First-principles data

| formula | space group | system | theory | remark | result |
|---|---|---|---|---|---|
| 3C-silicon carbide | - | sodium substituting for silicon (Na_Si) | hybrid DFT (HSE06) | a charge may not be stable | (−2/−1) CTL above the VBM 1.93 eV; (−2/−1) CTL below the CBM 0.30 eV |
| glassy Si4O5N2 | - | one N2 molecule, guest in the ring of 6 Si, 3 N and 3 O forming one cell's bottleneck, centered 1.89 Å from the nearest atom of the guest-free glass, with a closest N–O contact of 2.50 Å | r2SCAN+rVV10 | a learned potential made the glass | length of the activated jump 5.6 Å; maximum net displacement of a glass atom in the jump over the barrier 0.5 Å; single-hop migration barrier from the shallower site (coarser settings) 0.61 eV; ΔE‡ for that one hop from the deeper to the shallower site (coarser settings) 1.21 eV |
| reaction Rh(cod)(Cp)* → Rh(cyclo[CH2CH2CHCHCH2CHCHCH])(Cp)* + H* on Rh(111) precovered with 10.2 H per nm² | - | 1.57 nm² cell, cod: 1,5-cyclooctadiene | harmonic transition-state theory on RPBE//rev-vdW-DF2 | may be too fast, as any rise to the separated fragments isn't counted; the reactant is unbound in this method, so this means little | log10 of the forward rate coefficient in s⁻¹ at 200 °C 7.5; log10 of the forward rate coefficient in s⁻¹ at 300 °C 8.6; log10 of the forward rate coefficient in s⁻¹ at 400 °C 9.3 |
| cobalt disilicide | Fm-3m | migration of the manganese interstitial | PBEsol on r2SCAN geometries | not checked against measurements | migration energy for three-dimensional diffusion 2.99 eV; dissolution energy of Mn at the rate-limiting saddle point (reference: bulk manganese) 2.24 eV |